Calculated properties

compound & space group & method & E$_{onset}$ (direct absorption, α = 1/μm) [eV] & theoretical absorption onset relative to the band gap [eV] & E$_{onset}$ (direct absorption, α = 10/μm) [eV] & linear absorption coefficient (direct transitions, 589 nm) [per μm] & ideal solar cell efficiency for a 0.5 μm thick absorber with direct absorption only [%] \\
\hline
KBiSO$_{4}$Cl$_{2}$ & P2$_{1}$2$_{1}$2$_{1}$ & r²SCAN shifted to the HSE06 gap & 5.40 & 0.08 & 5.50 & 0.00 & 0.0 \\
NaBa2NpO6 & C2/m & r²SCAN shifted to the HSE06 gap & 3.71 & 0.63 & 4.28 & 0.00 & 1.2 \\
C14H18O6 & P-1 & r²SCAN+rVV10 shifted to the HSE06 gap & 4.29 & 0.04 & 4.55 & 0.00 & 0.0 \\
phase II PCl$_{5}$ & - & r²SCAN+rVV10 shifted to the HSE06 gap & 4.00 & 0.83 & 4.14 & 0.00 & 0.7 \\
MgNa$_{4}$TeO$_{6}$ & C2 & r²SCAN shifted to the HSE06 gap & 4.98 & 0.38 & 5.41 & 0.00 & 0.0 \\
Ca2MnAl2Si3O12(OH) & P21/m & r²SCAN+U shifted to the HSE06 gap & 3.49 & 0.03 & 4.74 & 0.00 & 0.7 \\
K3(CO3)F & R-3c & r²SCAN shifted to the HSE06 gap & 7.29 & 1.41 & 8.49 & 0.00 & 0.0 \\
Yb5O4(SeO3)2Cl3 & C2/m & r²SCAN shifted to the HSE06 gap & 3.94 & 0.02 & 4.27 & 0.00 & 0.0 \\